Calculated properties

| Formula | System | Theory | Remark | Result |
|---|---|---|---|---|
| (2×1)-reconstructed Si0.5Ge0.5(100) with each dimer atom capped by one H | reaction Ge-H* + BCl3 → Ge-Cl* + BHCl2, 1.22 nm² cell, gas at 10 Pa | transition-state theory on HSE06-D3(BJ)//r2SCAN+rVV10 | r2SCAN+rVV10 missed its lab check on sticking probabilities; one random arrangement of the alloy | Arrhenius activation energy of the reaction from the adsorbed state (250 °C) 0.46 eV; log10 of the rate constant of the reaction from the adsorbed state in s⁻¹ (250 °C) 7.2; log10 of the reverse rate constant in s⁻¹ (250 °C) 7.4; log10 of the reaction probability per collision (250 °C) -5.4 |
| am-InGaZnO4 with a surface OH concentration of 6.9 per nm² | Al atom (in AlClHO; bonded to O and Cl, and to 2 O of the surface) of the adsorbed product of the step O-AlCl2* + H2O → O-AlCl(OH)* + HCl (earlier: AlCl3 monomer binds at O-H and loses Cl as HCl), coverage 0.86 per nm² | HSE06 ΔSCF on r2SCAN+rVV10 geometries | not checked against measurements; one small patch, and a learned potential made the glass; the surface is metastable, as it has a lower form; the product may have lower forms | core-level Al 2p3/2 binding-energy shift (relative to Al bonded to 3 Cl in gaseous AlCl3) -4.10 eV |
| pristine Ru(0001) | reaction HfCp(NMe2)3 → C11H22HfN3* + H* (by C-H scission; HfCp(NMe2)3 = (cyclopentadienyl)tris(dimethylamido)hafnium) at a full inhibitor layer of 1,3-dimethylimidazol-2-ylidene (bound by IMe → C5H7N2* + ½ H2; 3.8 per nm²), 1.57 nm² cell | r2SCAN+rVV10 | not checked against measurements; from a constrained structure, not a true saddle | transition-state energy (relative to the separated reactants) 2.98 eV; activation barrier (from the adsorbed state) 3.68 eV; shift of the transition-state energy by the inhibitor (inhibited less uninhibited surface, each at its best site) 6.03 eV |
| amorphous HfO2 between TiN(001) electrodes with 5.2 more O per nm² | O atom (bonded to 3 Hf at 2.01 to 2.29 Å; 4.2 Å into the amorphous HfO2 from the electrode's outer plane) in a stack | PBEsol ΔSCF on r2SCAN geometries | atoms' shifts narrowly missed their lab check; one small model of the interface; the stack has a lower, rebuilt form; the oxide's binding energies are probably too high | core-level O 1s binding energy (from the Fermi level, calibrated to one measured line) 530.47 eV |
| α-cristobalite SiO2(101) with 4.9 single silanols per nm² | band of the C-C stretch of CH bonded to two C and Hf (the higher in wavenumber of 2 such; 2 modes per cell) at the reacting site before the step O-Hf(C5H5)(NMe2)2* → O-HfH(C5H5)(NMe2)* + MeN=CH2 (earlier: HfCp(NMe2)3 binds at O-H and loses NMe2 as HNMe2), 1.6 nm² cell | GGA-PBEsol | - | mean length of the stretching bonds 1.419 Å |
| 4H-SiC | Fe dopant on a Si site, 4H polytype, hexagonal (h) Si site, charge -1, 5 unpaired electrons, no free-carrier scattering, 1e20 defects/cm³, averaged over directions | HSE06 (partly with r2SCAN force constants) + T-matrix and Boltzmann transport | the same calculation in r2SCAN missed its lab check on dopants that give free carriers; leaves out scattering by the defect's spin or reorientation | lattice thermal conductivity at 300 K (with only the defect's mass change) 304 W/(m K) |
| m-HfO2 | B interstitial, net spin 1 μB at charge +2 and 0 μB at charge +1, in a metastable form at charge +1 | DD-r2SCAN | one charge is never the lowest (negative U); such values missed their lab check | relaxation energy (charge +2, from the geometry of charge +1) 1.60 eV; Huang Rhys factor (charge +2, from the geometry of charge +1) 45; effective phonon energy (charge +2, along the +2/+1 configuration coordinate) 32 meV; relaxation energy (charge +1, from the geometry of charge +2) 1.47 eV; Huang Rhys factor (charge +1, from the geometry of charge +2) 38; effective phonon energy (charge +1, along the +2/+1 configuration coordinate) 34 meV |
| amorphous In-Ga-Zn oxide (In:Ga:Zn = 1:4:1) | Ga atom (neighbours O at 1.81, 1.85, 1.86 and 1.92 Å; nearest metal Ga at 2.90 Å; 4.75 Å from the defect) at an O vacancy (charge +1; the missing O was bonded to 1 In, 2 Ga and 1 Zn; nearest metals In at 2.1 Å, Ga at 2.4 Å, Zn at 2.6 Å, Ga at 2.8 Å and Zn at 3.2 Å) | LAK on r2SCAN geometries | not checked against measurements; a learned potential made the glass; the isotropic part lacks core polarization; this form is never the stable one in HSE06 | isotropic ⁶⁹Ga hyperfine coupling 96.0 MHz; principal ⁶⁹Ga hyperfine value (smallest in size) 93.0 MHz; principal ⁶⁹Ga hyperfine value (middle in size) 93.0 MHz; principal ⁶⁹Ga hyperfine value (largest in size) 102 MHz |
| H elimination from cyclo[CH2CH2CH2CH2CH]* to give cyclo[CH2CH2CH2CHCH]* + H* on the Si-terminated (011) face of PtSi (b < a < c) | - | harmonic transition-state theory on r2SCAN+rVV10//rev-vdW-DF2 | the same calculation in rev-vdW-DF2 missed its lab check on barriers | log10 of the forward rate constant in s⁻¹ (200 °C) 1.2; log10 of the forward rate constant in s⁻¹ (300 °C) 3.3; log10 of the forward rate constant in s⁻¹ (400 °C) 4.7; log10 of the backward rate constant in s⁻¹ (300 °C, per site at unit coverages) -0.5 |
| decomposition of adsorbed CCCCC to adsorbed CCC and adsorbed C2 on Al-terminated θ-CuAl2(001) | - | harmonic transition-state theory on RPBE//rev-vdW-DF2 | the surface itself rearranges | log10 of the forward rate constant in s⁻¹ (200 °C) -4.8; log10 of the forward rate constant in s⁻¹ (300 °C) -1.8; log10 of the forward rate constant in s⁻¹ (400 °C) 0.3; log10 of the backward rate constant in s⁻¹ (300 °C, per site at unit coverages) 3.6 |
| CuAl2-type AgIn2 | (100) top surface, current along [001], single crystal with fully diffuse surfaces | r2SCAN + a Boltzmann size-effect model | not checked against measurements; its bulk resistivity comes from a calculation that missed its lab check | thin-film resistivity at 295 K (5 nm thick) 22.8 μΩ cm; thin-film resistivity at 295 K (10 nm thick) 18.4 μΩ cm; thin-film resistivity at 295 K (20 nm thick) 15.9 μΩ cm |
| Si(110), with one H on each top Si atom | etch step H2O2(g) → H2O (near the surface, with no covalent bond to it) + O (on the site's own Si and its neighbour Si), with the surface's Si-Si (the named bond) parted (the first reaction of H2O2 near the Si-Si chain bond of (*Si)(*SiH)SiF2; once the site has reacted with 1 HF), 1.25 nm² cell | transition-state theory on HSE06-D3(BJ)//r2SCAN+rVV10 with a CCSD(T) cluster correction | r2SCAN+rVV10 missed its lab check on barriers; another bond may react more easily | log10 of the rate of crossing the barrier in s⁻¹ (from the gas at 1 Torr, per free site, 25 °C) -5.5; log10 of the rate of crossing the barrier in s⁻¹ (from the gas at 1 Torr, per free site, 250 °C) -2.4; log10 of the rate of crossing the barrier in s⁻¹ (from the gas at 1 Torr, per free site, 600 °C) -0.6; log10 of the rate constant of crossing the barrier in s⁻¹ (from the adsorbed state, 25 °C) 0.5; log10 of the rate constant of crossing the barrier in s⁻¹ (from the adsorbed state, 250 °C) 5.2; log10 of the rate constant of crossing the barrier in s⁻¹ (from the adsorbed state, 600 °C) 7.7 |
| amorphous indium gallium zinc oxide with an atomic ratio of In:Ga:Zn = 2:1:2 | In atom (with a share of the trapped electrons; neighbours O at 2.10, 2.12, 2.12 and 2.64 Å; nearest metal In at 2.88 Å; 3.46 Å from the defect) at an O vacancy holding one H (charge -1; as H on metal; the missing O was bonded to 2 In, 1 Ga and 1 Zn; nearest metals Zn at 1.9 Å, In at 2.0 Å, In at 2.5 Å, Ga at 2.6 Å and Zn at 3.2 Å) | LAK on r2SCAN geometries | such values missed their lab check, which had only other elements; a learned potential made the glass; metals trap two of the electrons, and in HSE06 such forms are almost never as stable as charge +1 | quadrupole coupling C_Q of ¹¹⁵In 187 MHz; field-gradient asymmetry η 0.86 |
| gas-phase DEA reaction In(O)H + e⁻ → InO + H⁻ | - | PBE0-D3(BJ)//ωB97X-D3(BJ) | not checked against measurements | thermochemical threshold energy at 0 K 1.73 eV |
| hexafluoroacetylacetone (enol) adsorbed on bare monoclinic ZrO2(-111) | coverage 0.75 per nm², intact | HSE06-D3//r2SCAN+rVV10 | not checked against measurements; at best metastable, as a reacted form is lower in r2SCAN+rVV10 | adsorption energy (negative if bound) -2.48 eV |
| the gas-phase addition MoO2Br2 + BCl3 → MoO(BCl2O)Br2Cl | - | ωB97M-V//ωB97X-D3(BJ) | not checked against measurements | activation enthalpy at 298 K (from separated reactants, singlet path) 9.8 kJ/mol |